* BaSrSnPbO6 in Pmm2: SevenNet-0 (machine-learned potential) energy of formation -1.95 eV/atom
* A-type Sc2O3: DFT-r2SCAN (remark: doubtful: it includes the strain energy of another functional's geometry) energy of formation -3.76 eV/atom; vs observed: Sc2O3 (Mn2O3 type, Ia-3): formation enthalpy = -1908.6 kJ/mol (298 K)
* Ag2CuAl in Pmm2: DFT-PBE energy of formation -0.05 eV/atom
* Pb8SnSiGe2 in I4/mmm: optB88-vdW (remark: doubtful: it includes the strain energy of another functional's geometry) energy of formation 0.21 eV/atom
* SnReSe4 in P2/m: MACE-MPA-0 (machine-learned potential) (remark: doubtful: it includes the strain energy of another functional's geometry) energy of formation -0.17 eV/atom
* Sr2FeI6 in Fm-3m: DFT-r2SCAN (remark: doubtful: it includes the strain energy of another functional's geometry) energy of formation -1.19 eV/atom
* Sr2Hg4CdTl in R-3m: LAK (remark: doubtful: it includes the strain energy of another functional's geometry) energy of formation -0.14 eV/atom
* Ba3SrTaNbSe9 in P3m1: DFT-PBEsol energy of formation -1.30 eV/atom